Calculated properties

Q: What does r2SCAN+rVV10 give for Te5S [No. 5]?
A: The shear modulus is 14 GPa and the tensile modulus is 35 GPa.

Q: What does r²SCAN give for Cs2Rh2CuZnAs2S2 [P-4m2]?
A: The shear modulus is 29 GPa and the tensile modulus is 71 GPa.

Q: What does r²SCAN give for Sc3P2S [No. 71]?
A: The shear modulus is 74 GPa and the tensile modulus is 180 GPa.

Q: What does r2SCAN+rVV10 give for Sc3As2S [No. 71]?
A: The shear modulus is 68 GPa and the tensile modulus is 166 GPa.

Task: estimate the r²SCAN result for RuBe3 [No. 51].
Answer: shear modulus 151 GPa and tensile modulus 357 GPa

Task: estimate the r²SCAN result for Na6MnO4 [P63mc].
Answer: shear modulus 26 GPa and tensile modulus 68 GPa

Task: estimate the r²SCAN result for Mg7Si8O22(O2) [No. 12].
Answer: shear modulus 49 GPa and tensile modulus 125 GPa

Q: What does r²SCAN give for AlAsO4 [P3221]?
A: The shear modulus is 27 GPa and the tensile modulus is 64 GPa.

Q: What does r²SCAN give for Fe3Sb [Pm-3n]?
A: The shear modulus is 34 GPa and the tensile modulus is 95 GPa.